orthorhombic Zr2TiCo3Cu6 (Fmmm)
functional: GAM
mean density of states in a window of roughly ±0.4 eV centred on EF: 0.386 states/eV per atom

WOs2Ni (P4/mmm)
functional: r2SCAN-L
formation energy: 0.01 eV atom⁻¹

hexagonal K6AsBi (P-6m2), (10-10)-plane biaxial strain: -0.5%
functional: SCAN+rVV10
mean atomic volume: 40.0 Å^3/atom

Sr2NiWO6 (I4/m)
functional: PBEsol+U
net spin moment: 0.20 μB per atom